Simulation summary

Task: estimate the r²SCAN result for triclinic RbZn₂VMoO₈ [P1̄, No. 2].
Answer: incompressibility 31 GPa

Q: What does r2SCAN+rVV10 give for tetragonal CsLiCdGeP₄ [I4̄, No. 82]?
A: The mass density is 3.61 g/cm³, the energy relative to the most stable decomposition products is 60 meV/atom and the E_coh is 3.13 eV per atom.

Q: What does r2SCAN+U give for Zn4Mn3Fe4O16 [Cm]?
A: The max. atomic moment is 3.97 Bohr magnetons, the saturation magnetisation μ_0M_s is 0.00 T and the energy by which FM order is favored over the best competing order is -11 meV per magnetic atom.

Task: estimate the r²SCAN result for hexagonal CoRh₂ [P6̄2m, No. 189].
Answer: computed electronic band gap 0.00 eV

Task: estimate the r2SCAN+U+rVV10 result for CuTaO4 [Imma].
Answer: ΔH_f -1.99 eV per atom

Q: What does r²SCAN give for a neutral oxygen monovacancy in alpha-Eu₂Mo₃O₁₂?
A: The change in total cell magnetization due to one vacancy is 2 Bohr magnetons.

Task: estimate the r2SCAN+rVV10 result for orthorhombic Sc₃ZrAlSi₂Te [Cmcm, No. 63].
Answer: modulus of rigidity 53 GPa and Young modulus 129 GPa

Q: What does r²SCAN give for rhombohedral NaLi₄H₅ [R3̄m, No. 166]?
A: The modulus of rigidity is 35 GPa and the Young modulus is 78 GPa.